1. LaNi6Cu6 (space group C2/m), cobalt at the nickel position (Co_Ni) (12-fold site), 1 in 12: DFT-PBEsol substitution energy E_sub 0.6 eV
2. Na2CdSnS4 (space group I-4), (100) face, 9.7 Å film: sX-LDA computed energy band gap 2.5 eV
3. wurtsalt ZnZrN2, (11-20) face, 9.8 Å film: HISS (remark: doubtful: it includes the strain energy of another functional's geometry) γ_surf 1.7 J/m^2
4. Nb2Pt9Au (space group P4/mmm): DFT-r2SCAN density of states within about 0.4 eV of the Fermi energy 0.454 states/eV per atom